Within HSE06 ΔSCF, a Si atom (bonded to 3 O at 1.61 to 1.66 Å and 1 Si at 2.55 Å; 1.4 Å from the defect's centre; 2.8 Å into the amorphous SiO2 from the interface) at an O vacancy (charge 0; 3.8 Å into the amorphous SiO2 from the interface) in a stack of SiO$_2$/Si(111) interface (remark: atoms' shifts narrowly missed their lab check; one small model of the interface; the frozen core made Si's shifts 12% too large in test molecules) is found to have a XPS binding-energy shift of Si 2p from the same atom's defect-free value of -0.52 eV.